First-principles data

According to PBEsol, Be2CuScTe4 (I-42m, No. 121) (remark: without LO-TO splitting) has a highest zone-center phonon frequency of 459 cm⁻¹.

According to PBEsol, ordered Al0.625Ga0.375As (Pmm2, No. 25) has a formation energy of -0.39 eV per atom.

According to mBJ, ordered Mg0.25Cd0.75S (R3m, No. 160) has a hole mass (harmonic mean over directions) of 0.668 m_e.

According to r2SCAN+D3(BJ), Se6Sn2Te (P-31m, No. 162) has an elastic constant C13 of 12.31 GPa, an elastic constant C33 of 27.94 GPa, an elastic constant C44 of 8.77 GPa and a Poisson's ratio (Hill average) of 0.269.

According to PBEsol, Co3Ir (Imm2, No. 44) (under biaxial strain of +1.6% in the (001) plane) has a lattice constant a of 2.614 Å, a lattice constant b of 8.269 Å, a lattice constant c of 4.338 Å, a density of 13.07 g/cm³, a mean distance to the nearest neighbour of 2.523 Å and a shortest distance from Co to its first shell of neighbours of 2.521 Å.

At the r2SCAN level, Ti8MnWCo2 (C2/m) (+3% shear strain between [100] and [010]) shows a density of states within about 0.4 eV of the Fermi level of 1.202 states/eV per atom, an energy relative to the unstrained cell of 3.640 meV/atom and a shear stress of 2.658 GPa.

At the r2SCAN level, Co4Mn2Pt3 (C2/m, No. 12) shows a density of states within about 0.2 eV of the Fermi level of 0.569 states/eV per atom, a spin polarisation near the Fermi level of -44.27 % and a largest spin moment on one atom of 3.831 μB.

At the PBEsol level, Co4Ni3 (I4/mmm, No. 139) shows a net magnetic moment of 1.20 μB per atom.